DFT results

GGA-PBEsol predicts that ordered MnSe0.5S0.25Te0.25 (space group #121) (constrained to the Zn4Se2STe lattice) has a N(E) within ~0.2 eV of EF of 0.749 states/eV per atom, a degree of spin polarisation around EF of -24.65 % and a maximum local spin moment of 4.023 μ_B.

r²SCAN gives Cs3In3As2 (space group #166) (remark: doubtful: the average over energy may be far from the value at the Fermi level itself, and can even change the other way) a N(E) within ~0.2 eV of EF of 1.150 states/eV per atom.

optB86b-vdW predicts that Pd6Pt (space group #12) has a N(E) within ~0.2 eV of EF of 2.127 states/eV per atom.

HSE predicts that Sr2Pt3ZnGe4 (space group #115) has a N(E) within ~0.2 eV of EF of 0.320 states/eV per atom.

r²SCAN predicts that HfZr2Ag (space group #123) has a N(E) within ~0.2 eV of EF of 0.790 states/eV per atom and a ⟨vF⟩ of 2.888 10⁵ m/s.

r²SCAN gives ScP (space group P63/mmc) a N(E) within ~0.2 eV of EF of 0.121 states/eV per atom.

HSE gives ordered Ba0.5Sr0.5PtPb3 (space group #38) (constrained to the BaSrPt2Sn6 lattice) a N(E) within ~0.2 eV of EF of 0.339 states/eV per atom.

r²SCAN predicts that PdPt5B2 (space group #71) has a N(E) within ~0.2 eV of EF of 0.484 states/eV per atom, a Voigt–Reuss–Hill shear modulus of 58.85 GPa, a modulus of elasticity (Hill average) of 163.2 GPa, a Hill-averaged Poisson ratio of 0.387, a polycrystalline P-wave velocity of 4.332 km s⁻¹ and a polycrystalline transverse sound velocity of 1.863 km s⁻¹.

mBEEF gives Zr5Mn4Ru (space group #123) (remark: doubtful: the run may have ended in a false, metastable or unconverged electronic or spin state) a N(E) within ~0.2 eV of EF of 1.144 states/eV per atom, a degree of spin polarisation around EF of -49.86 % and a maximum local spin moment of 2.818 μ_B.

GGA-PBEsol predicts that Fe2PtMn2Ni2 (space group #12) has a N(E) within ~0.2 eV of EF of 1.035 states/eV per atom, a degree of spin polarisation around EF of -5.15 % and a maximum local spin moment of 3.019 μ_B.

GGA-PBEsol predicts that ordered W0.5Mo0.5Ge0.5Si1.5 (space group #99) has a N(E) within ~0.2 eV of EF of 0.104 states/eV per atom.

GGA-PBEsol gives Sc2CoAs (space group Amm2) (+2.4% biaxial strain in the (010) plane) a N(E) within ~0.2 eV of EF of 0.537 states/eV per atom, a ⟨vF⟩ of 2.079 10⁵ m/s, an E_strain of 9.771 meV/atom and a mean in-plane stress σ∥ (positive = tensile) of 4.118 GPa.

optB86b-vdW predicts that V4C2AsSe (space group #187) has a N(E) within ~0.2 eV of EF of 0.698 states/eV per atom.

vdW-DF3-opt1 gives Ta5Nb (space group #164) (under uniaxial strain of -0.75% in the [0001] direction) a N(E) within ~0.2 eV of EF of 1.312 states/eV per atom.

SOGGA gives VPt3 (space group #221) a N(E) within ~0.2 eV of EF of 1.052 states/eV per atom, a ⟨vF⟩ of 2.524 10⁵ m/s, a degree of spin polarisation around EF of 73.71 %, a Voigt–Reuss–Hill shear modulus of 130.7 GPa, a modulus of elasticity (Hill average) of 340.2 GPa and an elastic stiffness constant C11 of 408.3 GPa.

LDA (VWN) predicts that TaNbCo3Ni3 (space group Amm2) has a N(E) within ~0.2 eV of EF of 0.830 states/eV per atom and a maximum local spin moment of 0.000 μ_B.